Crystal & Case & Functional & Remark & Ru 3d5/2 binding energy shift relative to the substrate peak [eV] \\
\hline
bare, unpassivated (110) RuAl & surface Ru atom (bonded to H, 6 Al and 4 Ru; level with the adsorbate-free surface's top heavy atom; one of 2 alike) beside reacted Ru(EtCp)2 (split into C14H17Ru (on Al and Ru) and H (on Ru)), θ = 1.00 nm⁻² & RPBE ΔSCF on r²SCAN+rVV10 geometries & its lab check passed, but had no case like this; other products may be lower & -0.07 \\